Calculated properties

Task: estimate the LAK on r2SCAN geometries result for a Zn atom (bonded to 4 O; to 3 O without the defect; 3.18 Å from the defect) at an O vacancy holding one H (charge +1; as H on metal; the missing O was bonded to 1 In and 2 Ga; nearest metals In at 2.0 Å, Ga at 2.7 Å, Ga at 2.9 Å, Zn at 3.2 Å and Zn at 3.3 Å) in low-density a-InGaZnO<sub>4</sub> model with ρ = 4.75 g·cm⁻³ (remark: such values missed their lab check; a learned potential made the glass; includes a lasting rearrangement of the glass).
Answer: quadrupole coupling C_Q of ⁶⁷Zn 32.8 MHz